Simulation summary

monoclinic ZrO2 (space group P21/c), Nb on Zr's site next to interstitial F, charge +1, spin 1/2, about C1 symmetry, nucleus: Zr with 7 O at 2.07 to 2.26 Å, 2.2 Å from the atom with the most spin
functional: r2SCAN on HSE06 geometries
remark: a lower, rearranged state exists; the isotropic part is numerically unsure by about 3 MHz; the isotropic part lacks core polarization; in a test radical the isotropic part was over 25% off the all-electron value
isotropic ⁹¹Zr hyperfine coupling a: 9.23 MHz